lead mercury telluride Pb3HgTe4 (Cmmm, orthorhombic) by GFN1-xTB (tight binding) → lowest q = 0 optical phonon frequency ν_opt (minus sign if imaginary) 32.20 cm-1
Co-Pd compound CoPd3 (Pm-3m, cubic) by PET-OMat-S (machine-learned potential) → lowest q = 0 optical phonon frequency ν_opt (minus sign if imaginary) 131.8 cm-1
magnesium lithium titanium selenide MgLi2TiSe4 (I-4, tetragonal) by GW (G0W0@r²SCAN) → calculated VBM–CBM gap 3.7 eV
SbGa3Se4Te2 (Cm, monoclinic) by GW (G0W0@HSE06) → calculated direct gap Eg,dir 2.159 eV
Rh-Pt-Cu compound Rh2PtCu3 (Amm2, orthorhombic), +2.25% shear deformation between [100] and [010] by PET-MAD-S 1.6 (machine-learned potential) (remark: without LO-TO splitting) → highest Γ-point phonon frequency 237 cm-1
BaNiLiGa (R3m) by GGA-PBEsol → lowest q = 0 optical phonon frequency ν_opt (minus sign if imaginary) 45.55 cm-1
BiAlSb2S6 (R3m) by PET-OMAD-S+D3(BJ) (machine-learned potential) (remark: without LO-TO splitting) → highest Γ-point phonon frequency 380 cm-1
copper cadmium zinc sulfide Cu3CdZn2S6 (P3m1, trigonal) by HSE → mean density of states in a window of roughly ±0.4 eV centred on EF 0.379 states/eV per atom
lead(IV) oxide (I4/m, tetragonal), [110] axis strained uniaxially by -4.5% by r²SCAN+rVV10 → strain energy 2.086 meV per atom, axial stress under uniaxial loading (tensile positive) -1.249 GPa
Sc-Ti-Ru-Fe compound ScTiRuFe (F-43m, cubic), in the unit cell of ScZrRuFe by MACE-MPA-0 (machine-learned potential) → lowest q = 0 optical phonon frequency ν_opt (minus sign if imaginary) 139.6 cm-1
sodium mercury fluoride Na3HgF6 (R3, rhombohedral), under an applied pressure of 12 GPa by GGA-PBEsol (remark: without LO-TO splitting) → highest Γ-point phonon frequency 468 cm-1
ZnSiPSb (Cc, monoclinic), ε_biax = +1.5% in the (001) plane, all other strains zero by r²SCAN (remark: doubtful) → total (electronic + ionic) dielectric constant 14
Ag3AlGa2O6 (C2/m), -1% uniaxial strain along [001] by CHGNet 0.3.0 (machine-learned potential) → volume per atom 12 Å^3/atom
Ca-Cu-Zn-Sn compound CaCuZn2Sn (Fmm2, orthorhombic) by rev-vdW-DF2 → mean density of states in a window of roughly ±0.4 eV centred on EF 0.459 states/eV per atom
Mg5Y (P2/m) by r²SCAN → mean density of states in a window of roughly ±0.4 eV centred on EF 0.565 states/eV per atom
gallium orthophosphate (I-4, tetragonal), [110] axis strained uniaxially by +1% by HSE06+BSE → electron–hole binding energy of the lowest direct excitonic state 1.412 eV, EX (lowest bright state) 6.118 eV, BSE refractive index at 589 nm 1.605; vs measured: unstrained GaPO4 (cristobalite type): refractive index = 1.56 (at 589 nm)
ordered AlAs0.5Sb0.5 (Pmm2, orthorhombic) by GGA-PBEsol → me* 0.22 m_0
yttrium manganese iron silicide YMnFeSi2 (I-4m2, tetragonal) by GGA-PBEsol → volume per atom 15 Å^3/atom
CsClF6 (R-3), +1.6% biaxial strain in the (0001) plane by r²SCAN → calculated VBM–CBM gap 3.7 eV
MgCN2 (R-3m), +1% uniaxial strain along [0001] by GGA-PBEsol → volume per atom 11 Å^3/atom
ordered InAs0.75Sb0.25 (R3m, rhombohedral), ε_biax = -1.5% in the (0001) plane, all other strains zero by GFN1-xTB (tight binding) → strain energy 4.775 meV per atom, direction-averaged in-plane stress σip (positive for tension) -1.790 GPa
B1 indium(III) arsenide, -4.5% strain along the [110] axis, no transverse cell relaxation by optB88-vdW → mean density of states in a window of roughly ±0.2 eV centred on EF 0.587 states/eV per atom, mean Fermi velocity ⟨vF⟩ 7.951 10⁵ m/s, axial stress under uniaxial loading (tensile positive) -5.122 GPa
ScBi2O4Br (P4/mmm) by LDA → calculated direct gap Eg,dir 1.606 eV
zinc cadmium tin oxide ZnCdSn3O8 (Cm, monoclinic), [010] axis strained uniaxially by +1.5% by GGA-PBEsol (remark: doubtful) → total (electronic + ionic) dielectric constant 12